First-principles data

formula  space group  system  method  result  measured
tetragonal AgCa₂YSe₄  I4/mmm, No. 139  -  PBEsol  formation enthalpy -1.60 eV per atom  -
Cs2LiAlF6  R-3m  -  r2SCAN  atomic volume 15.4 Å^3/atom  -
tetragonal AgGaI₄  I4̄, No. 82  -  HSE06  computed direct gap Eg^dir 3.34 eV  -
cubic LaCu₄Fe₃O₁₂  Im3̄, No. 204  -  r2SCAN  atomic volume 10.0 Å^3/atom  -
tetragonal Li₂Ta₃Os₂Al  I4̄2d, No. 122  spin-restricted  PBE  formation enthalpy -0.26 eV per atom  -
MnO  F-43m  -  HSE06  computed energy gap 1.94 eV  MnO (Fm-3m): band gap 3.6 eV (298 K)
tetragonal Ta₇Fe₄Si₂C₇  I4/mmm, No. 139  -  r2SCAN  maximum local moment m_max 2.05 μB; magnetization 0.00 T; abs((N_↑ − N_↓)/(N_↑ + N_↓)) at EF 0.0 %; energy gain of the FM state over the most stable alternative spin configuration -13 meV per magnetic atom  -
BaC2O5  C2/c  -  r2SCAN  formation enthalpy -1.97 eV per atom  -
triclinic NiCoO₂(OH)₂  P1, No. 1  -  r2SCAN+U+rVV10  calculated density 4.86 g/cm3; energy above the lowest-energy combination of other phases 28 meV per atom  -
Fe2O(PO4)  C2/c  -  HSE06  formation enthalpy -2.06 eV per atom  -
cubic Tl₂CeCl₆  Fm3̄m, No. 225  -  r2SCAN  magnetic moment per atom 0.00 μ_B/atom  -
LuOF  R-3m  -  r2SCAN+rVV10  formation enthalpy -4.08 eV per atom  -